Calculated properties

crystal  space group  system  functional  remark  result
RhAl  Pm-3m  C migration by the interstitial mechanism, under 1 bar each of CH4 and H2, as if the solution stayed dilute and no compound formed  r2SCAN+rVV10 + harmonic transition-state theory on rescaled r2SCAN geometries and vibrations  not checked against measurements  log10 P (permeability in atoms/m/s, T = 100 °C) -50.7; log10 P (permeability in atoms/m/s, T = 400 °C) -15.7; log10 P (permeability in atoms/m/s, T = 800 °C) 0.8
Ru  P6₃/mmc  migration of the nitrogen interstitial, fastest direction: [001], at 1 bar NH₃ and 1 bar H₂, dilute limit, compound formation neglected  r2SCAN+rVV10 + harmonic transition-state theory on rescaled r2SCAN geometries and vibrations  the same calculation in r2SCAN missed its lab check on diffusivities  log10 P (permeability in atoms/m/s, T = 100 °C) -23.0; log10 P (permeability in atoms/m/s, T = 400 °C) -2.2; log10 P (permeability in atoms/m/s, T = 800 °C) 7.6
Ta₂N  P-31m  migration of the fluorine interstitial, fastest diffusion direction, in the (001) plane, p(HF) = p(H₂) = 1 bar, assuming a dilute solution and no compound formation  PBEsol + harmonic transition-state theory on rescaled r2SCAN geometries and vibrations  not checked against measurements; reaching this path from the most stable site may cost more  log10 P (permeability in atoms/m/s, T = 100 °C) -30.3; log10 P (permeability in atoms/m/s, T = 400 °C) -9.2; log10 P (permeability in atoms/m/s, T = 800 °C) 0.7
TiSi₂  Cmcm  migration of the fluorine interstitial, parallel to [001] (fastest direction), F₂ pressure of 1 bar, dilute-solution approximation, ignoring compound precipitation  r2SCAN + harmonic transition-state theory  not checked against measurements  log10 P (permeability in atoms/m/s, T = 100 °C) 7.1; log10 P (permeability in atoms/m/s, T = 400 °C) 11.9; log10 P (permeability in atoms/m/s, T = 800 °C) 14.2
Ti₅Si₃  P6₃/mcm  migration of the oxygen interstitial, fastest direction: [001], at 1 bar H₂O and 1 bar H₂, dilute limit, compound formation neglected  PBEsol + harmonic transition-state theory on rescaled r2SCAN geometries and vibrations  not checked against measurements; beyond the dilute limit, so only a formal value  log10 P (permeability in atoms/m/s, T = 100 °C) 28.2; log10 P (permeability in atoms/m/s, T = 400 °C) 24.4; log10 P (permeability in atoms/m/s, T = 800 °C) 22.8
Ta  Im-3m  migration of the chlorine interstitial, Cl₂ atmosphere at 1 bar, treated as a dilute solid solution with no compound precipitation  r2SCAN+rVV10 + harmonic transition-state theory on rescaled r2SCAN geometries and vibrations  not checked against measurements  log10 P (permeability in atoms/m/s, T = 100 °C) -15.5; log10 P (permeability in atoms/m/s, T = 400 °C) -0.8; log10 P (permeability in atoms/m/s, T = 800 °C) 6.0
TiSi  Pnma  F migration by the interstitial mechanism, in the fastest direction, along [010], under 1 bar each of HF and H2, as if the solution stayed dilute and no compound formed  r2SCAN+rVV10 + harmonic transition-state theory on rescaled r2SCAN geometries and vibrations  not checked against measurements  log10 P (permeability in atoms/m/s, T = 100 °C) -22.4; log10 P (permeability in atoms/m/s, T = 400 °C) -4.6; log10 P (permeability in atoms/m/s, T = 800 °C) 3.7
Co  Fm-3m  B migration by the interstitial mechanism, ferromagnetic, under 1 bar each of B2H6 and H2, as if the solution stayed dilute and no compound formed  r2SCAN + harmonic transition-state theory on rescaled RPBE geometries and vibrations  the same calculation in RPBE missed its lab check on diffusivities; this functional tends to overestimate metals' moments; beyond the dilute limit, so only a formal value  log10 P (permeability in atoms/m/s, T = 800 °C) 16.5